First-principles data

r2SCAN+rVV10 predicts that the band of the rock of CH3 bonded to Si (the highest in wavenumber of 3 such; 3 modes per cell) at the reacting site after the step SiMe3Cl → SiMe3* + Cl* on unpassivated Si(100) reconstructed into asymmetric dimers with p(2×2) periodicity (1.2 nm² surface cell) (remark: not checked against measurements; this method's intensities are noisy on Si and Ge, and weak ones by twofold or more; the product may have lower forms) has an I_IR per cell (E ⊥ surface) of 73 km/mol.